GAM predicts that the ZrTi$_{3}$V$_{2}$C$_{6}$ (110) surface in No. 12 (slab thickness = 8.7 Å) has an electronic density of states near the Fermi level (within about 0.2 eV) of 0.386 states/eV per atom.
HSE06 predicts that an isolated sheet of Cr$_{2}$Se$_{2}$ClI in No. 25 (1L) (remark: doubtful) has an electron affinity (EA) of 5.67 eV.
r2SCAN gives a Sn$_{\mathrm{Pb}}$ center in PbRu$_{2}$TiO$_{6}$ in No. 146 (1 in every 4 substituted) an electronic density of states near the Fermi level (within about 0.4 eV) of 0.358 states/eV per atom, a spin polarisation in the vicinity of the Fermi level of -58.88 %, a net μ$_{spin}$ per cell of 6 μ_B and a largest atomic spin magnetic moment of 0.832 μ_B.
r2SCAN predicts that a (010) thin film of Sr$_{2}$CuGe$_{2}$ (ca. 9 Å thick, in the ordered crystal's own setting, outermost Sr sites occupied by Na) has an electronic density of states near the Fermi level (within about 0.2 eV) of 0.384 states/eV per atom.
LDA predicts that a V$_{\mathrm{Si}}^{×}$ center in ordered MoSi$_{0.5}$Ge$_{1.5}$ in No. 8 (36 atoms per supercell) has an electronic density of states near the Fermi level (within about 0.4 eV) of 0.385 states/eV per atom.
PBEsol predicts that a Ga$_{\mathrm{Zn}}$ center (12-fold site) in Mg$_{7}$YZn$_{5}$ in No. 5 (1 in every 10 substituted) has an electronic density of states near the Fermi level (within about 0.4 eV) of 0.318 states/eV per atom.
HSE06 gives the (100) surface of Sc2MnRh3 in Cmmm (8.7 Å film) (remark: doubtful: it includes the strain energy of another functional's geometry) a surface energy of 1.88 J m⁻².
HSE06 predicts that a V$_{\mathrm{Ge}}^{×}$ center (site 1 of 3) in La$_{2}$Ir$_{3}$ZnGe$_{4}$ in No. 21 (30 atoms per supercell) has an electronic density of states near the Fermi level (within about 0.4 eV) of 0.399 states/eV per atom.
r2SCAN+SOC predicts that the (010) surface of Ca2GaAl2 in C2/m (8.9 Å film) (remark: doubtful: it includes the strain energy of another functional's geometry) has a surface energy of 0.94 J m⁻².
HSE06 predicts that the MgTi$_{2}$C (11$\bar{2}$0) surface in No. 160 (slab thickness = 6.1 Å) has an electronic density of states near the Fermi level (within about 0.2 eV) of 0.471 states/eV per atom.
MACE-MPA-0 (machine-learned potential) predicts that the SrBiAs (001) surface in No. 63 (slab thickness = 8.7 Å) (remark: doubtful: the cells may differ in a second way, such as a distortion that only some of them made, so their differences needn't come from the stated change) has a surface energy of 0.30 J m⁻².
LDA gives TiMoGe4 in Pmn21 a calculated bandgap of 0.00 eV.
PBEsol predicts that a (100) thin film of Pt$_{4}$Ni$_{4}$Ga (ca. 8 Å thick, in the ordered crystal's own setting, outermost Ni sites occupied by Co) has an electronic density of states near the Fermi level (within about 0.2 eV) of 1.285 states/eV per atom, a spin polarisation in the vicinity of the Fermi level of -57.63 % and a largest atomic spin magnetic moment of 1.838 μ_B.
PBEsol predicts that a Pt$_{\mathrm{Ti}}$ center in TiAu$_{2}$ in No. 139 (1 in every 9 substituted) has an electronic density of states near the Fermi level (within about 0.4 eV) of 0.706 states/eV per atom, a spin polarisation in the vicinity of the Fermi level of 7.34 %, a net μ$_{spin}$ per cell of 1.302 μ_B and a largest atomic spin magnetic moment of 0.230 μ_B.
BEEF-vdW predicts that a V$_{\mathrm{Nb}}^{×}$ center (9-fold site) in Nb$_{4}$Ru$_{5}$Ir in No. 2 (30 atoms per supercell) has an electronic density of states near the Fermi level (within about 0.4 eV) of 0.777 states/eV per atom.
PBEsol gives InGaAlAs$_{3}$ in No. 156 (remark: without LO-TO splitting) a highest Γ-point phonon frequency of 355 cm^-1.
r2SCAN gives Sr$_{2}$Au$_{2}$Bi in No. 127 an enthalpy of formation of -0.82 eV per atom.
HSE06 gives the L12 VPt$_{3}$ (311) surface (slab thickness = 7.0 Å) an electronic density of states near the Fermi level (within about 0.2 eV) of 0.424 states/eV per atom, a spin polarisation in the vicinity of the Fermi level of 30.39 % and a largest atomic spin magnetic moment of 1.895 μ_B.
rVV10 predicts that Ga2Se3 in C2/m has an orientationally averaged effective hole mass (harmonic average) of 0.562 mₑ.
r2SCAN gives a Ce$_{\mathrm{Ba}}$ center in rock-salt barium oxide (12.5% Ce substitution) (remark: doubtful: the moment doesn't fit the electron count, so bands are partly filled on this k-mesh) a net μ$_{spin}$ per cell of 0.969 μ_B and a largest atomic spin magnetic moment of 0.750 μ_B.
PBEsol gives a Si$_{\mathrm{Ge}}$ center (next to 3 Pd) in La$_{2}$PdCuGe$_{2}$ in No. 187 (5.56% Si substitution) (remark: doubtful) an electronic density of states near the Fermi level (within about 0.4 eV) of 0.670 states/eV per atom.
r2SCAN gives a Ge$_{\mathrm{Cd}}$ center in stannite copper cadmium tin sulfide (1 in every 4 substituted) a substitutional energy of 1.99 eV.
MACE-MPA-0+D3(BJ) (machine-learned potential) gives a V$_{\mathrm{Ta}}^{×}$ center in TaS$_{2}$H in No. 160 (28-atom supercell, referenced to the pure elements) a defect formation enthalpy ΔH$_{f}$ of 6.33 eV.
MS2 gives Mg substituting for Cu in theta-Al2Cu in I4/mcm (25% Mg) an electronic density of states near the Fermi level (within about 0.4 eV) of 0.306 states/eV per atom.